Computed values

formula & symmetry & functional & result \\
\hline
Ca5Sn2Te2 & Cmce & r2SCAN+rVV10 & minimum Sn–Sn interatomic distance 2.94 Å; Ca–Sn nearest-neighbor distance 3.23 Å; Ca–Te nearest-neighbor distance 3.23 Å \\
TlPr(SO4)2 & #148 & r²SCAN & S–O nearest-neighbor distance 1.45 Å; Pr–O nearest-neighbor distance 2.40 Å; Tl–O nearest-neighbor distance 3.08 Å \\
V5Cr4Co & #123 & r²SCAN & V–Cr nearest-neighbor distance 2.51 Å; V–Co nearest-neighbor distance 2.52 Å \\
Ni & R-3m & r²SCAN & minimum Ni–Ni interatomic distance 2.46 Å \\
Na3Al2As3 & Cmcm & r²SCAN & Al–As nearest-neighbor distance 2.43 Å; Na–As nearest-neighbor distance 2.94 Å \\
Ba2PdPtIn4 & #38 & r²SCAN & Pt–In nearest-neighbor distance 2.79 Å; Pd–In nearest-neighbor distance 2.80 Å; Ba–Pd nearest-neighbor distance 3.23 Å; Ba–Pt nearest-neighbor distance 3.25 Å \\
Tl8USe6 & #148 & r2SCAN+rVV10 & U–Se nearest-neighbor distance 2.86 Å; Tl–Se nearest-neighbor distance 2.95 Å \\
LaAgGa & #187 & r²SCAN & Ag–Ga nearest-neighbor distance 2.73 Å; La–Ga nearest-neighbor distance 3.18 Å; La–Ag nearest-neighbor distance 3.28 Å \\
KTaSiS5 & #2 & r²SCAN & Si–S nearest-neighbor distance 2.10 Å; Ta–S nearest-neighbor distance 2.30 Å; K–S nearest-neighbor distance 3.33 Å \\
NaCu3Te2 & #166 & r²SCAN & minimum Cu–Cu interatomic distance 2.57 Å; Cu–Te nearest-neighbor distance 2.66 Å; Na–Cu nearest-neighbor distance 3.18 Å \\
Ga3Se4 & #215 & r2SCAN+rVV10 & Ga–Se nearest-neighbor distance 2.47 Å \\
Pd4Ag3Bi2 & #164 & r²SCAN & Pd–Bi nearest-neighbor distance 2.83 Å; minimum Ag–Ag interatomic distance 2.84 Å; Pd–Ag nearest-neighbor distance 2.85 Å \\
Fe2Zn3 & I4/mmm & r²SCAN & minimum Fe–Fe interatomic distance 2.57 Å; minimum Zn–Zn interatomic distance 2.57 Å \\
Pb2NiPdO6 & #146 & r2SCAN+U & Pd–O nearest-neighbor distance 1.99 Å; Ni–O nearest-neighbor distance 2.04 Å; Pb–O nearest-neighbor distance 2.21 Å \\
La2Zn3In2 & C2/m & r²SCAN & minimum Zn–Zn interatomic distance 2.56 Å; Zn–In nearest-neighbor distance 2.77 Å; La–Zn nearest-neighbor distance 3.24 Å \\
Cs3SmTb2Te6 & C2/m & r2SCAN+rVV10 & Tb–Te nearest-neighbor distance 3.11 Å; Sm–Te nearest-neighbor distance 3.15 Å; Cs–Te nearest-neighbor distance 3.76 Å \\
CuPt3O6 & Cmmm & r²SCAN & Pt–O nearest-neighbor distance 1.96 Å; Cu–O nearest-neighbor distance 2.14 Å \\
La2YC6 & C2/m & r²SCAN & minimum C–C interatomic distance 1.29 Å; Y–C nearest-neighbor distance 2.46 Å; La–C nearest-neighbor distance 2.62 Å \\
YScZr2 & #38 & r²SCAN & minimum Zr–Zr interatomic distance 2.85 Å; Sc–Zr nearest-neighbor distance 3.17 Å; Y–Zr nearest-neighbor distance 3.24 Å \\
Na5P3O10·6H2O & #2 & r2SCAN+rVV10 & H–O nearest-neighbor distance 0.96 Å; P–O nearest-neighbor distance 1.50 Å; Na–O nearest-neighbor distance 2.29 Å \\
Ba4Ge2O & P21/m & r²SCAN & Ba–O nearest-neighbor distance 2.43 Å; minimum Ge–Ge interatomic distance 2.68 Å \\
Sr2AgIn7 & P-4m2 & r²SCAN & minimum In–In interatomic distance 2.81 Å; Ag–In nearest-neighbor distance 2.87 Å; Sr–In nearest-neighbor distance 3.62 Å \\
GdBe13 & Fm-3c & r²SCAN & minimum Be–Be interatomic distance 2.14 Å; Gd–Be nearest-neighbor distance 3.01 Å \\
Sr2Pt3Si & Pmm2 & r²SCAN & Pt–Si nearest-neighbor distance 2.28 Å; minimum Pt–Pt interatomic distance 2.60 Å; Sr–Pt nearest-neighbor distance 3.14 Å \\